Calculated properties

Calculations on Cu6SnGe (P-6m2) with r2SCAN yield a maximum ρλ over the transport axes of 10.9 ×10⁻¹⁶ Ω m².

With r2SCAN, we obtain for NbTcP (Pnma) an avg. Bader charge (Nb) of 1.24 e, an avg. Bader charge (Tc) of -0.14 e and an avg. Bader charge (P) of -1.10 e.

Calculations on C9H18AgClN6S3 (R3c) with r2SCAN+rVV10 yield a CBM effective mass of 7.40 m0.

Calculations on Sr3MgOs2O9 (P-3m1) with r2SCAN yield a calculated smallest valence-to-conduction band separation at the same k-point of 1.24 eV and a calculated energy gap including spin-orbit interaction of 1.01 eV.